First-principles data

Au2 Mg1 Ti1 in Pmmm was studied in r²SCAN, where its net spin moment equals 0.25 Bohr magnetons per atom.
Ir2 Mn1 W1 in I4/mmm was studied in r²SCAN, where its net spin moment equals 0.00 Bohr magnetons per atom.
Within r2SCAN+U, Cr1 F6 Pd1 in P-1 is found to have a net spin moment of 0.00 Bohr magnetons per atom.
Within r²SCAN, Fe1 V3 in Pm-3n is found to have a net spin moment of 0.00 Bohr magnetons per atom.
Within r²SCAN, Rb2PtNp3O12 in R-3m is found to have a net spin moment of 0.06 Bohr magnetons per atom.
Hf1 In1 Ti6 in Amm2 was studied in r²SCAN, where its net spin moment equals 0.00 Bohr magnetons per atom.
In12 La3 Ti1 in P4/mmm was studied in r²SCAN, where its net spin moment equals 0.00 Bohr magnetons per atom.
Co2 Fe1 Ti1 in Fm-3m was studied in r²SCAN, where its net spin moment equals 1.43 Bohr magnetons per atom.